Calculated properties

Crystal; Space group; System; Functional; Remark; Result
a-InZnO (In:Zn = 1:5); -; "In atom (bonded to 5 O; 2.94 Å from the defect) at an O vacancy holding two H (charge +2; as one H on metal and a hydroxyl; the missing O was bonded to 1 In and 3 Zn; nearest metals Zn at 1.9 Å, Zn at 2.2 Å, In at 2.3 Å, Zn at 2.8 Å and Zn at 3.1 Å)"; LAK on r2SCAN geometries; "such values missed their lab check, which had only other elements; a learned potential made the glass"; QCC C_Q for In-115 129 MHz
C diffusion into the stepped Mo(321) surface; -; 1.8 C/nm², most stable surface site → most stable subsurface site within the top 2.15 Å; r2SCAN+rVV10 on rescaled rev-vdW-DF2 geometries; -; overall energy barrier without zero-point correction 1.89 eV
additional N atom in a-Ta₄N₅; -; average over simulation cells, zero-point energy not included; RPBE on rescaled r2SCAN geometries; "not checked against measurements; the glass itself settled at a site, which makes this unsure; a most stable site has a host atom moved to another place, and a lower one may have been missed; a learned potential made the glass"; solution energy Es per dissolved atom at the energetically preferred site, from N₂ gas -1.21 eV
Ir; #225; under uniaxial tension along [100], all other stress components relaxed; DFT (r2SCAN); -; "bond length d of the most stretched Ir–Ir pair at a tensile strain of 0% 2.718 Å; bond length d of the most stretched Ir–Ir pair at a tensile strain of 1% 2.728 Å; bond length d of the most stretched Ir–Ir pair at a tensile strain of 2.5% 2.743 Å; bond length d of the most stretched Ir–Ir pair at a tensile strain of 5% 2.770 Å; bond length d of the most stretched Ir–Ir pair at a tensile strain of 7.5% 2.799 Å; bond length d of the most stretched Ir–Ir pair at a tensile strain of 10% 2.828 Å"